DFT results

We ran r2SCAN+rVV10 on the band of the Si-O stretch of OH bonded to Si (mixed with the bend of OH bonded to Si; motion of the slab's own bonds; the lower in wavenumber of 2 such; 2 modes per cell) at the reacting site before the step O-SiMe3* + SiH(NMe2)3 → O-SiH(NMe2)2* + SiMe3(NMe2) (earlier: SiMe3(NMe2) binds at O-H and loses NMe2 as HNMe2) on α-cristobalite SiO2(101) surface with 4.9 single silanol groups per nm² (1.6 nm² cell) (remark: such values missed their lab check in r2SCAN+rVV10) and found that its minimum harmonic wavenumber among the band's modes is 892 cm-1, its maximum harmonic wavenumber among the band's modes is 910 cm-1, its harmonic IR band position for out-of-plane polarization is 907 cm-1 and its harmonic wavenumber for an electric field parallel to the surface is 897 cm-1.